First-principles data

| Crystal | Space group | System | Theory | Remark | Result |
|---|---|---|---|---|---|
| cubic Dy2O3 | - | Ce atom occupying a Dy lattice site (CeDy), at the 8a Wyckoff position with 6 O nearest neighbours, average distance 2.28 Å | r2SCAN | - | Q_Bader(Ce), q = +1 2.35 e; Q_Bader(Ce), q = 0 2.08 e; Q_Bader(Ce), q = -1 1.74 e |
| HfZrO4 | P21 | Ce on Hf's site, an ordered alloy | r2SCAN | this charge state isn't settled | Q_Bader(Ce), q = +2 2.42 e; Q_Bader(Ce), q = 0 2.41 e; Q_Bader(Ce), q = -1 2.13 e; Q_Bader(Ce), q = -3 2.02 e |
| HfSiO4 | I41/amd | Ce atom occupying a Hf lattice site (CeHf) | r2SCAN | - | Q_Bader(Ce), q = 0 2.52 e; Q_Bader(Ce), q = -1 2.19 e |